Calculated properties

With CCSD(T)//PBE0-D3(BJ), we obtain for the gas-phase reaction SiMe3(NHSiMe3) + NH3 → SiMe2(NH2)(NHSiMe3) + CH4 (remark: not checked against measurements; the barrier from the reactants' complex may be much higher) an activation enthalpy at 298 K (one step, from separated reactants) of 207.2 kJ/mol.
With PBE0-D3(BJ), we obtain for the gas-phase reaction MgCp2 + H2O → MgCp(OH) + CpH (remark: not checked against measurements; the saddle lies below the separated products; the barrier from the reactants' complex may be much higher) an activation enthalpy at 298 K (one step, from separated reactants) of 18.7 kJ/mol and an activation entropy at 298 K and 1 bar (one step, from separated reactants) of -129 J/(mol K).
With CCSD(T)//PBE0-D3(BJ), we obtain for the gas-phase reaction Ta(NtBu)H(NEt2)2 → Ta(NtBu)(NEt2) + HNEt2 (remark: not checked against measurements; the saddle lies below the separated products) an activation enthalpy at 298 K (one step) of 233.4 kJ/mol.
Calculations on the gas-phase reaction Pb(OEt)4 → Pb(OH)(OEt)3 + C2H4 with PBE0-D3(BJ)//ωB97M-V (remark: not checked against measurements) yield an activation enthalpy at 298 K (one step) of 226.3 kJ/mol.
Calculations on the reaction of SiCl(CH$_{3}$)$_{3}$ with SiH$_{4}$ to form CH$_{3}$SiCl(CH$_{3}$)SiH$_{3}$ and CH$_{4}$ in the gas phase with CCSD(T)//ωB97X-D3(BJ) (remark: not checked against measurements) yield an activation enthalpy at 298 K (from separated reactants, singlet path) of 319.6 kJ/mol.
With ωB97M-V//PBE0-D3(BJ), we obtain for the gas-phase reaction Mg(OMe)2 + H2O → Mg(OH)(OMe) + MeOH (remark: not checked against measurements; the saddle lies below the separated products; the reactants first form a complex; the barrier from the reactants' complex may be much higher) an activation enthalpy at 298 K (one step, from separated reactants) of -79.5 kJ/mol, a Gibbs energy of activation at 298 K and 1 bar (one step, from separated reactants) of -40 kJ/mol, a Gibbs energy of activation at 500 K and 1 bar (one step, from separated reactants) of -13 kJ/mol and a Gibbs energy of activation at 700 K and 1 bar (one step, from separated reactants) of 13 kJ/mol.
With CCSD(T)//PBE0-D3(BJ), we obtain for the gas-phase reaction Hdmap → CH3N(CH3)CH2CHCH2 + H2O (Hdmap: 1-dimethylamino-2-propanol) (remark: the same calculation in ωB97M-V missed its lab check on main-group barriers) an activation enthalpy at 298 K (one step) of 277.5 kJ/mol.
Calculations on the gas-phase addition WO2Cl2 + HCl → WO(OH)Cl3 with r2SCAN-D4//ωB97X-D3(BJ) (remark: not checked against measurements; part of the path wasn't followed, so the barrier may be higher) yield an activation enthalpy at 298 K (from separated reactants, singlet path) of 21.6 kJ/mol.
With CCSD(T)//PBE0-D3(BJ), we obtain for the gas-phase reaction TaCl4(NEtMe) → TaHCl4 + MeN=CHMe (remark: not checked against measurements; the saddle lies below the separated products) an activation enthalpy at 298 K (one step) of 158.5 kJ/mol.
Calculations on the gas-phase reaction SiF3N(CH3)2 → CH3NCH2 + SiHF3 with PBE0-D3(BJ) (remark: the same calculation in ωB97M-V missed its lab check on main-group barriers) yield an activation enthalpy at 298 K (one step) of 320.3 kJ/mol and an activation entropy at 298 K and 1 bar (one step) of 1 J/(mol K).
With ωB97M(2)//PBE0-D3(BJ), we obtain for the gas-phase reaction Ga(NMe2)3 → GaH(NMe2)2 + MeN=CH2 (remark: not checked against measurements) an activation enthalpy at 298 K (one step) of 192.1 kJ/mol.
With CCSD(T)//PBE0-D3(BJ), we obtain for the gas-phase reaction Al(CH2CHCH2)I2 → Al(CH2CHCH)I + HI (remark: the same calculation in ωB97M-V missed its lab check on main-group barriers; the saddle lies below the separated products) an activation enthalpy at 298 K (one step) of 216.2 kJ/mol.
Calculations on the gas-phase reaction Sc(acac)3 → Sc(CH3C(O)CHC(CH2)O)(acac) + Hacac (Hacac: acetylacetone (enol), acac: acetylacetonate) with r2SCAN+rVV10//ωB97M-V (remark: the same calculation in ωB97M-V missed its lab check on main-group barriers; the saddle lies below the separated products) yield an activation enthalpy at 298 K (one step) of 165.9 kJ/mol.
Calculations on the gas-phase silylation Al(CH3)3 + SiH4 → Al(SiH3)(CH3)2 + CH4 with PBE0-D3(BJ)//ωB97X-D3(BJ) (remark: not checked against measurements) yield an activation enthalpy at 298 K (from separated reactants, singlet path) of 102.7 kJ/mol.
With PW6B95-D3(BJ)//ωB97X-D3(BJ), we obtain for the gas-phase reaction SiCl3(CH2CH2CH3) + SiF(OH)(OSiH3)2 → SiCl2(CH2CH2CH3)(OSiF(OSiH3)2) + HCl (second reactant: a molecular model of a silanol beside a fluoride; surface modeled: silica) (remark: not checked against measurements; part of the path wasn't followed, so the barrier may be higher) an activation enthalpy at 298 K (from separated reactants, singlet path) of 49.4 kJ/mol.
Calculations on the gas-phase reaction InH2(SiMe3) → InH + SiHMe3 with PBE0-D3(BJ) (remark: not checked against measurements) yield an activation enthalpy at 298 K (one step) of 118.9 kJ/mol and an activation entropy at 298 K and 1 bar (one step) of -26 J/(mol K).
With r2SCAN-D4//PBE0-D3(BJ), we obtain for the gas-phase reaction SeF2 + NH3 → SeF(NH2) + HF (remark: not checked against measurements; the barrier from the reactants' complex may be much higher) an activation enthalpy at 298 K (one step, from separated reactants) of 70.2 kJ/mol.
With ωB97M-V, we obtain for the gas-phase reaction Zr(nPr)4 → ZrH(nPr)3 + propene (remark: not checked against measurements; the saddle lies below the separated products) an activation enthalpy at 298 K (one step) of 87.2 kJ/mol, a Gibbs energy of activation at 298 K and 1 bar (one step) of 99 kJ/mol, a Gibbs energy of activation at 500 K and 1 bar (one step) of 103 kJ/mol, a Gibbs energy of activation at 700 K and 1 bar (one step) of 107 kJ/mol and an activation entropy at 298 K and 1 bar (one step) of -39 J/(mol K).
With PW6B95-D3(BJ)//ωB97X-D3(BJ), we obtain for the gas-phase reaction HfCpCl3 + cyclo[NHSiH2NHSiH2] → Hf(NHSiH2NHSiH2Cl)CpCl2 (second reactant: a molecular model of a silazane ring of two Si; surface modeled: silicon nitride) (remark: not checked against measurements; a structure keeps a stray imaginary mode) an activation enthalpy at 298 K (from separated reactants, singlet path) of -16.2 kJ/mol.
With RPBE//ωB97M-V, we obtain for the gas-phase reaction CH2ICHO → CH2CO + HI (remark: the same calculation in ωB97M-V missed its lab check on main-group barriers) an activation enthalpy at 298 K (one step) of 152.3 kJ/mol.
Calculations on the gas-phase reaction ScCp3 + HF → ScCp2F + CpH with ωB97M(2)//PBE0-D3(BJ) (remark: not checked against measurements; the reactants first form a complex; the barrier from the reactants' complex may be much higher) yield an activation enthalpy at 298 K (one step, from separated reactants) of -47.8 kJ/mol.
Calculations on the gas-phase reaction GaF3 + H2S → GaF2(SH) + HF with PBE0-D3(BJ) (remark: not checked against measurements; the saddle lies below the separated products; the reactants first form a complex; the barrier from the reactants' complex may be much higher) yield an activation enthalpy at 298 K (one step, from separated reactants) of -43.0 kJ/mol and an activation entropy at 298 K and 1 bar (one step, from separated reactants) of -141 J/(mol K).
With PW6B95-D3(BJ)//ωB97X-D3(BJ) (ωB97X-V for some structures), we obtain for the gas-phase oxidative addition MoCp(CO)(NO) + SiH2Cl2 → Mo(SiH2Cl)CpCl(CO)(NO) (remark: the same calculation in ωB97M-V missed its lab check on activation energies) an activation enthalpy at 298 K (from separated reactants, singlet path) of -67.6 kJ/mol.
Calculations on the gas-phase reaction InMe2(nBu) → InHMe2 + C4H8 (C4H8: 1-butene) with PBE0-D3(BJ) (remark: not checked against measurements) yield an activation enthalpy at 298 K (one step) of 137.0 kJ/mol and an activation entropy at 298 K and 1 bar (one step) of -22 J/(mol K).